According to MACE-MPA-0 (machine-learned potential), Ga3As2PO12 [C2, no. 5] has a formation enthalpy of -1.87 eV atom⁻¹.
At the PET-OMat-S (machine-learned potential) level, substitutional Lu on the Y site (Lu_Y) in MgCu2-type YFe2 (substituted fraction x = 1/8) shows a substitutional energy of -0.37 eV.
According to DFT (PBEsol), TaVNbWO8 [Imm2, no. 44] has a formation enthalpy of -2.45 eV atom⁻¹.
According to PBE+D3(BJ), TiSn2SSe5 [Cm, no. 8] has an a-axis length of 19.73 Å, a cell length b of 3.692 Å, a cell length c of 5.818 Å, a mass density of 5.582 g/cm^3, an average distance from each atom to its closest neighbor of 2.599 Å and a cell angle beta (conventional cell) of 90.49 °.